Computed values

Formula  Space group  Case  Method  Remark  Result
monoclinic HfO$_{2}$  -  lutetium–vacancy defect pair (Lu$_{Hf}$–Va$_{O}$), O site, CN = 3 (Hf), d$_{avg}$ = 2.08 Å, M = 0 μB (q = +1), 1 μB (q = 0), metastable at q = 0  DFT-HSE06  the host also self-traps holes; such values missed their lab check  0 K emission peak width (FWHM) for capture of a VBM hole by the 0 charge state 0.52 eV
ZrHfO$_{4}$  No. 7  vacancy–vacancy defect pair (Va$_{O}$–Va$_{O}$), first O site with 2 Hf and 1 Zr neighbours (average 2.11 Å), second O site with 2 Hf and 2 Zr neighbours (average 2.19 Å), total moment 0 μB in the +2 charge state and 1 μB in the +1 state  DD-r²SCAN  a lower electronic state was found; the host also self-traps holes; such values missed their lab check  0 K emission peak width (FWHM) for capture of a VBM hole by the +1 charge state 0.49 eV
4H-SiC  -  silicon–vacancy defect pair (Si$_{C}$–Va$_{C}$), hk configuration on C sites, total magnetic moment 0 μ_B for q = 0 and 1 μ_B for q = -1  DFT-r2SCAN  such values missed their lab check  0 K emission peak width (FWHM) for capture of a VBM hole by the -1 charge state 0.38 eV
monoclinic ZrO$_{2}$  -  tantalum at the zirconium position, overall spin moment 0 μB when the defect charge is +1, 1 μB when it is 0  DD-r²SCAN  the host also self-traps holes; such values missed their lab check  0 K emission peak width (FWHM) for capture of a VBM hole by the 0 charge state 0.57 eV
beta-Ga$_{2}$O$_{3}$  No. 12  calcium–vacancy defect pair (Ca$_{Ga}$–Va$_{O}$), O site with 3 Ga neighbours at a mean 1.91 Å and Ga site with 6 O neighbours at a mean 2.00 Å, magnetic moment 1 μ_B at q = 0 and 0 μ_B at q = -1, metastable configuration at q = -1  DFT-r2SCAN  one charge is never the lowest (negative U); the host also self-traps holes; such values missed their lab check  0 K emission peak width (FWHM) for capture of a VBM hole by the -1 charge state 0.50 eV